calcite-type iron(III) borate (space group R-3c) by HSE06 -> highest zone-center phonon frequency with LO-TO splitting 1394 1/cm
B3 aluminum monophosphide by LDA -> highest zone-center phonon frequency with LO-TO splitting 494 1/cm, LO phonon frequency at Γ 494 1/cm [measured: zone-centre LO phonon 62 meV (listed as maximum phonon energy)]
2H-stannic sulfide by RPBE (remark: it relaxed far from the starting structure) -> highest zone-center phonon frequency with LO-TO splitting 336 1/cm
AuAgTe4 (space group P2/c) by BLYP (remark: the same as without the splitting, since it is a metal in BLYP) -> highest zone-center phonon frequency with LO-TO splitting 150 1/cm
Ti2AlC MAX phase (space group P63/mmc) by HSE06+D3 (remark: the same as without the splitting, since it is a metal in HSE06+D3) -> highest zone-center phonon frequency with LO-TO splitting 698 1/cm
rubidium chlorate (RbClO3) (space group R3m) by HSE06 -> highest zone-center phonon frequency with LO-TO splitting 1071 1/cm
K3YF6 (space group P21/c) by r2SCANh -> highest zone-center phonon frequency with LO-TO splitting 474 1/cm
stibnite diantimony trisulfide by r2SCAN -> highest zone-center phonon frequency with LO-TO splitting 350 1/cm
1T-zirconium disulphide by HSEsol -> highest zone-center phonon frequency with LO-TO splitting 363 1/cm
copper(I) chromite (CuCrO2) (space group R-3m) by HSEsol -> highest zone-center phonon frequency with LO-TO splitting 799 1/cm
rock-salt ytterbium(II) telluride by optB86b-vdW (remark: the same as without the splitting, since it is a metal in optB86b-vdW) -> highest zone-center phonon frequency with LO-TO splitting 121 1/cm [measured: zone-centre LO phonon 145 cm⁻¹ (IR)]
copper cobalt tin sulphide (Cu2CoSnS4) (space group I-42m) by AM05 (remark: the same as without the splitting, since it is a metal in AM05) -> highest zone-center phonon frequency with LO-TO splitting 330 1/cm
rock-salt KBr (space group Fm-3m) by HSE06+D3 -> highest zone-center phonon frequency with LO-TO splitting 172 1/cm, LO phonon frequency at Γ 172 1/cm [measured: zone-centre LO phonon 163 cm⁻¹ (at 77 or 295 K)]
zinc telluride (ZnTe) by HSE06 -> highest zone-center phonon frequency with LO-TO splitting 204 1/cm, LO phonon frequency at Γ 204 1/cm [measured: zone-centre LO phonon 25.5 meV (300 K)]
platinum(IV) selenide (PtSe2) (space group P-3m1) by PBEsol (remark: the same as without the splitting, since it is a metal in PBEsol) -> highest zone-center phonon frequency with LO-TO splitting 218 1/cm
stibnite-type bismuth sulphide by r2SCAN+rVV10, harmonic -> highest zone-center phonon frequency with LO-TO splitting 305 1/cm